## TiMo7 in Cmmm, #65
PBEsol results
calculated band gap: 0.00 eV

## AgCuAl2S4 in I-42m, #121
SOGGA results
formation energy: -0.71 eV/atom

## UPdSb2 in P4/nmm, #129, under biaxial strain of +1% in the (001) plane
LDA results
calculated band gap: 0.00 eV

## Cs2CdSbH in P21/m, #11
HSE06 results
remark: doubtful
hole mass (harmonic mean over directions): 2.352 m_e